a-SiO2 (4.1 OH/nm²), inhibitor layer of imidazole (bound by imidazole → imidazole*), slab cell with a surface area of 1.45 nm² by HSE06-D3(BJ)//r2SCAN+rVV10 (remark: r2SCAN+rVV10 missed its lab check on layers' densities and losses; one patch of a glass that a learned potential made; the slab has a lower form; this layer may not form) => reaction energy per added molecule (from 0 to 0.7 per nm²) -1.36 eV, reaction energy per added molecule (from 0.7 to 1.4 per nm²) -0.96 eV, reaction energy per added molecule (from 1.4 to 2.1 per nm²) -0.94 eV, reaction energy per added molecule (from 2.1 to 2.8 per nm²) -1.06 eV, reaction energy per added molecule (from 2.8 to 3.4 per nm²) -0.98 eV, reaction energy per added molecule (from 3.4 to 4.1 per nm²) -0.89 eV